{"formula": "rhombohedral Zn16AuHf2", "sg": "R3m", "xc": "r2SCAN", "reflectance (450 nm) [%]": 56, "reflectance (550 nm) [%]": 55, "reflectance (633 nm) [%]": 56, "reflectance (650 nm) [%]": 55}
{"formula": "Sc2Mn3Ru", "sg": "P63/mmc", "xc": "r2SCAN", "reflectance (450 nm) [%]": 51, "reflectance (550 nm) [%]": 55, "reflectance (633 nm) [%]": 59, "reflectance (650 nm) [%]": 59}
{"formula": "Zr6AlC4", "sg": "Cmcm", "xc": "r2SCAN", "reflectance (450 nm) [%]": 44, "reflectance (550 nm) [%]": 45, "reflectance (633 nm) [%]": 43, "reflectance (650 nm) [%]": 43}
{"formula": "orthorhombic RhYbB4", "sg": "Pbam", "xc": "r2SCAN", "reflectance (450 nm) [%]": 41, "reflectance (550 nm) [%]": 47, "reflectance (633 nm) [%]": 46, "reflectance (650 nm) [%]": 46}
{"formula": "cubic Mn23Th6", "sg": "Fm-3m", "xc": "r2SCAN", "reflectance (450 nm) [%]": 54, "reflectance (550 nm) [%]": 60, "reflectance (633 nm) [%]": 61, "reflectance (650 nm) [%]": 61}
{"formula": "orthorhombic Ga3Ag2Mg", "sg": "Pmc2_1", "xc": "r2SCAN", "reflectance (450 nm) [%]": 79, "reflectance (550 nm) [%]": 76, "reflectance (633 nm) [%]": 77, "reflectance (650 nm) [%]": 78}
{"formula": "tetragonal CrNb2Si2", "sg": "P4/mbm", "xc": "r2SCAN", "reflectance (450 nm) [%]": 49, "reflectance (550 nm) [%]": 51, "reflectance (633 nm) [%]": 53, "reflectance (650 nm) [%]": 53}
{"formula": "Hf4NiCuP2", "sg": "Pm", "xc": "r2SCAN", "reflectance (450 nm) [%]": 41, "reflectance (550 nm) [%]": 40, "reflectance (633 nm) [%]": 43, "reflectance (650 nm) [%]": 44}
{"formula": "orthorhombic MoW5V2", "sg": "Pbam", "xc": "r2SCAN", "reflectance (450 nm) [%]": 54, "reflectance (550 nm) [%]": 55, "reflectance (633 nm) [%]": 59, "reflectance (650 nm) [%]": 59}
{"formula": "ZrCoAl3", "sg": "Pnma", "xc": "r2SCAN", "reflectance (450 nm) [%]": 48, "reflectance (550 nm) [%]": 45, "reflectance (633 nm) [%]": 47, "reflectance (650 nm) [%]": 47}
{"formula": "orthorhombic Pd2Rh", "sg": "Immm", "xc": "r2SCAN", "reflectance (450 nm) [%]": 70, "reflectance (550 nm) [%]": 72, "reflectance (633 nm) [%]": 75, "reflectance (650 nm) [%]": 75}
{"formula": "tetragonal AuPtLaSi2", "sg": "P4/nmm", "xc": "r2SCAN", "reflectance (450 nm) [%]": 45, "reflectance (550 nm) [%]": 45, "reflectance (633 nm) [%]": 45, "reflectance (650 nm) [%]": 44}
{"formula": "tetragonal RhBa2N", "sg": "P4/mmm", "xc": "r²SCAN+rVV10", "reflectance (450 nm) [%]": 40, "reflectance (550 nm) [%]": 51, "reflectance (633 nm) [%]": 52, "reflectance (650 nm) [%]": 50}
{"formula": "tetragonal AlIn3Mg4", "sg": "P4/mmm", "xc": "r2SCAN", "reflectance (450 nm) [%]": 86, "reflectance (550 nm) [%]": 80, "reflectance (633 nm) [%]": 74, "reflectance (650 nm) [%]": 73}
{"formula": "tetragonal ZnPt5Fe4", "sg": "P4/mmm", "xc": "r2SCAN", "reflectance (450 nm) [%]": 56, "reflectance (550 nm) [%]": 60, "reflectance (633 nm) [%]": 58, "reflectance (650 nm) [%]": 58}
{"formula": "orthorhombic Mg5La4Ge6", "sg": "Cmc2_1", "xc": "r2SCAN", "reflectance (450 nm) [%]": 50, "reflectance (550 nm) [%]": 51, "reflectance (633 nm) [%]": 51, "reflectance (650 nm) [%]": 51}
{"formula": "Y8P3OS4", "sg": "R-3m", "xc": "r2SCAN", "reflectance (450 nm) [%]": 16, "reflectance (550 nm) [%]": 8, "reflectance (633 nm) [%]": 51, "reflectance (650 nm) [%]": 57}
{"formula": "orthorhombic IrMo2B2", "sg": "Pnnm", "xc": "r2SCAN", "reflectance (450 nm) [%]": 54, "reflectance (550 nm) [%]": 62, "reflectance (633 nm) [%]": 66, "reflectance (650 nm) [%]": 66}
{"formula": "GaSb4Te7", "sg": "P-3m1", "xc": "r²SCAN+rVV10", "reflectance (450 nm) [%]": 72, "reflectance (550 nm) [%]": 68, "reflectance (633 nm) [%]": 65, "reflectance (650 nm) [%]": 65}
{"formula": "rhombohedral TiIn3Y3S8", "sg": "R-3m", "xc": "r²SCAN+rVV10", "reflectance (450 nm) [%]": 29, "reflectance (550 nm) [%]": 24, "reflectance (633 nm) [%]": 24, "reflectance (650 nm) [%]": 25}
{"formula": "monoclinic ZnAuY2", "sg": "Pm", "xc": "r2SCAN", "reflectance (450 nm) [%]": 44, "reflectance (550 nm) [%]": 59, "reflectance (633 nm) [%]": 59, "reflectance (650 nm) [%]": 60}
{"formula": "cubic BiAgPt", "sg": "F-43m", "xc": "r2SCAN", "reflectance (450 nm) [%]": 43, "reflectance (550 nm) [%]": 40, "reflectance (633 nm) [%]": 50, "reflectance (650 nm) [%]": 53}
{"formula": "tetragonal Al4Au3MgBa2", "sg": "P-4m2", "xc": "r2SCAN", "reflectance (450 nm) [%]": 49, "reflectance (550 nm) [%]": 59, "reflectance (633 nm) [%]": 59, "reflectance (650 nm) [%]": 60}
{"formula": "tetragonal Ir3Ni", "sg": "I4/mmm", "xc": "r2SCAN", "reflectance (450 nm) [%]": 74, "reflectance (550 nm) [%]": 73, "reflectance (633 nm) [%]": 76, "reflectance (650 nm) [%]": 76}